DFT results

Within DFT (PBEsol), Te substituting for Ge in half-Heusler TiPtGe in F-43m (25% Te) (remark: doubtful: the moment doesn't fit the electron count, so bands are partly filled on this k-mesh) is found to have a net spin magnetization integrated over the cell of 1.817 μ_B and a maximum local spin moment of 0.386 μ_B. An isolated sheet of PtSnSe₄ in C2/m, No. 12 (3 layers) was studied in r2SCAN+rVV10, where its cleavage energy equals 0.30 J m⁻². Within r2SCAN meta-GGA, CsCl-type H₄NCl in P-43m, No. 215 is found to have a volume of 9.3 A^3/atom. Within DFT-LDA, β-AuTi₃ is found to have an electronic DOS in a window of about ±0.4 eV centered on the Fermi energy of 1.045 states/eV per atom. Within HSE06 hybrid DFT, the (100) surface of Li3UO4 in I4/mmm (4.4 Å film) (remark: doubtful: it includes the strain energy of another functional's geometry) is found to have a surface energy of 0.59 J m⁻². Within r2SCAN+rVV10, a substitutional Mg impurity at the vanadium site in Cu3Au-type Ir₃V (1 in 8) is found to have a substitutional energy of 0.93 eV. The (110) surface of AgCl in P42/mnm (22.5 Å film) was studied in OFR2 (remark: doubtful: it includes the strain energy of another functional's geometry), where its surface energy equals 0.07 J m⁻². Within HSE06 hybrid DFT, Lu substituting for Ca in CaCo3B2 in P6/mmm (1 in 6) is found to have an electronic DOS in a window of about ±0.4 eV centered on the Fermi energy of 0.166 states/eV per atom. TiCuAl2 in Cm was studied in r2SCAN meta-GGA, where its cell parameter a equals 4.835 angstrom, its unit-cell parameter b equals 2.792 angstrom and its c-axis length equals 9.030 angstrom. NbO₂ in P-1, No. 2 was studied in PBEsol+DMFT, where its largest paramagnetic-state d-shell local moment at long times equals 0.119 μ_B, its largest equal-time local magnetic moment of any d shell equals 1.428 μ_B and its quasi-particle mass in units of the bare band mass equals 1.144. Within DFT (PBEsol), a (11-20) slab of FeLaO₃ in R-3c, No. 167 (5.4 Å film) is found to have a mean nearest-neighbor separation of 1.967 angstrom, a film thickness (nucleus to nucleus) of 4.633 angstrom and a closest atom–atom distance of 1.834 angstrom. Within HSE06 hybrid DFT, a (001) slab of Sc₅S₂ in C2/c, No. 15 (15.5 Å film) is found to have a work function of 3.35 eV. Within HSE06 hybrid DFT, a (010) slab of Bi₂CdCa₂ in Cmc2₁, No. 36 (17.5 Å film) is found to have a calculated direct gap E_g,dir of 0.638 eV. A (10-10) slab of Mo₃V₂Nb₄ in P-3m1, No. 164 (7.8 Å film) was studied in MS-B86bl, where its electronic DOS in a window of about ±0.2 eV centered on the Fermi energy equals 1.085 states/eV per atom. Within PET-OMat-S (machine-learned potential), a substitutional Nb impurity at the Sc site (next to 8 Sc and 4 Zr) in ZrSc₄Mg in P4/mmm, No. 123 (1 in 16) is found to have a substitutional energy of 0.29 eV. In₂MgSe₂Te₂ in C2, No. 5 was studied in DFT (PBEsol), where its volume equals 31.3 A^3/atom. In₂La₆CN in Fm-3m, No. 225 was studied in PET-OMat-S (machine-learned potential), where its transverse sound velocity v_t of the polycrystalline aggregate equals 2.499 km s⁻¹ and its Debye temperature from elastic constants equals 271.0 K. Within r2SCAN meta-GGA, CoW₄MoTa₆ in Imm2, No. 44 is found to have a ΔH_f of -0.09 eV/atom. Within rVV10, HfP2O6F2 in P-3m1 is found to have a Hill shear modulus of 30.61 GPa, a Hill Young's modulus E_H of 72.97 GPa, a second-order elastic constant C11 of 170.8 GPa, a second-order elastic constant C12 of 56.43 GPa and a second-order elastic constant C13 of 18.78 GPa. M'-TaGdO₄ was studied in HSE06 hybrid DFT, where its calculated band gap equals 5.59 eV. A substitutional Mg impurity at the Fe site in Heusler Co₂FeGe (1 in 8) was studied in r2SCAN meta-GGA, where its cell parameter a equals 5.706 angstrom, its mean dopant-site bond length (CN = 8) equals 2.539 angstrom and its relative change in mean atomic volume equals 0.111 %. A (010) slab of CuIr₂Sr₂Si₃ in Amm2, No. 38 (4.2 Å film) was studied in DFT-LDA, where its calculated band gap equals 0.00 eV. A neutral Ta-on-Sn antisite in TaSn2Pt2Se10 in P-3m1 (45-atom cell) was studied in r2SCAN+D3(BJ)-ATM, where its electronic DOS in a window of about ±0.4 eV centered on the Fermi energy equals 0.221 states/eV per atom. SnGeSeTe in R3m was studied in AM05, where its calculated direct gap E_g,dir equals 0.289 eV. Within r2SCAN meta-GGA, Au substituting for Mn in hexagonal MnCoGe in P63/mmc (1 in 12) is found to have a cell parameter a of 4.079 angstrom, a c-axis length of 5.351 angstrom, a mean dopant-site bond length (CN = 14) of 2.734 angstrom and a relative change in mean atomic volume of 1.031 %. Within r2SCAN meta-GGA, ordered BaGaAlSe₃.₅S₀.₅ in Cm, No. 8 (remark: doubtful) is found to have a hole eff. mass (directional harmonic avg.) of 0.684 m_e. ZnRhSr in P4/nmm, No. 129 was studied in r2SCAN+rVV10+SOC, where its calculated band gap equals 0.00 eV. A (10-11) slab of Rh₄FeSi₂ in R-3m, No. 166 (6.9 Å film) was studied in vdW-DF-C09, where its electronic DOS in a window of about ±0.2 eV centered on the Fermi energy equals 0.621 states/eV per atom, its spin polarization near E_F equals -16.99 % and its maximum local spin moment equals 3.031 μ_B. Within SevenNet-0+D3(BJ) (machine-learned potential), Ti3Ni2Pt2Bi4 in C2 is found to have a transverse sound velocity v_t of the polycrystalline aggregate of 1.398 km s⁻¹ and a Debye temperature from elastic constants of 171.5 K. A substitutional Fe impurity at the Co site (site 4 of 4) in AlNiCo₈Nb₂ in P3m1, No. 156 (1 in 24) was studied in DFT (PBEsol), where its electronic DOS in a window of about ±0.4 eV centered on the Fermi energy equals 1.359 states/eV per atom, its spin polarization near E_F equals -11.67 %, its net spin magnetization integrated over the cell equals 11.03 μ_B and its maximum local spin moment equals 1.531 μ_B. Within r2SCAN meta-GGA, Hf2ZrCoNi2Al3 in Amm2 is found to have a K_0 of 155 GPa. Within HSE06 hybrid DFT, NiS2 in P21/c is found to have a calculated direct gap E_g,dir of 1.759 eV.